Calculated properties

Crystal	Space group	Theory	Result
BaVS2H	P4/mmm	HSE	net magnetic moment μ 0.00 μB/atom
Y3Ni3Cd2N2	R-3m	r²SCAN	density ρ 6.924 g/cc; average nearest-neighbour interatomic distance 2.214 angstrom; lattice parameter along the a axis 6.568 angstrom; unit-cell edge length c 26.79 angstrom; first-shell ⟨d⟩ at the Cd site 2.646 angstrom